[r2SCAN (VASP, on a learned potential's structure, cutoff ev: 450, grain ang: 15, mesh ang: 32, relaxed ang: 10, semicore: True)] Mo Σ27(552) grain boundary: interfacial energy of the grain boundary = 2.233 J/m2